Simulation summary

Crystal  System  Theory  Remark  ¹¹⁵In C_Q [MHz]
amorphous In-Zn-O with In:Zn = 2:1  In atom (bonded to 6 O at 2.07 to 2.37 Å), no defects, quench #6  r2SCAN with semicore states  such values missed their lab check, which had only other elements; a learned potential made the glass  -271